First-principles data

In2GaAl3N6 (Cm, monoclinic), +1.2% uniaxial strain along [100] by PET-MAD-S 1.6+D3(BJ) (machine-learned potential) → volume per atom 12.1 A^3/atom
rock-salt CdO by WC (remark: doubtful) → near-Fermi-level density of states (DOS, window half-width ≈ 0.2 eV) 0.043 states/eV per atom
HfW2Si6 (C222, orthorhombic) by DFT (PBEsol) (remark: doubtful: the average over energy may be far from the value at the Fermi level itself, and can even change the other way) → near-Fermi-level density of states (DOS, window half-width ≈ 0.2 eV) 0.268 states/eV per atom
ZrSnSe3Te, atomically thin sheet, on the lattice of ZrTiSe3Te by DFT (PBE) (remark: doubtful) → E_vac − E_F 4.73 eV
Ca2As (Fm-3m, cubic) by PBE+D3 → calculated band gap 0.00 eV
ordered Ge0.25Si0.75O2 (C2, monoclinic), +2% biaxial strain in the (001) plane by PBE+D3(BJ) → electron effective mass 0.62 m_0
PtCoO2 (R-3m, rhombohedral) by DFT (PBE) → volume per atom 10.6 A^3/atom
Fe3Cu2Zn8 (I-42m) by DFT (PBE) → largest atomic spin magnetic moment 2.450 Bohr magnetons
Sc2V2NiCu (P4/mmm, tetragonal) by DFT (PBEsol) → formation energy 0.02 eV/atom
ordered InTe0.5S0.5 (Fmmm, orthorhombic), -2% biaxial strain in the (100) plane by DFT (PBE) → E_strain 3.211 meV/atom, avg. in-plane stress (+ = tension) -0.838 GPa
ordered Ba0.25Sr0.75F2 (R-3m, rhombohedral), +1% biaxial strain in the (0001) plane by DFT (PBEsol) → calculated band gap 6.65 eV
RbGaF4 (I-4m2, tetragonal) by DFT (PBE) → volume per atom 19.2 A^3/atom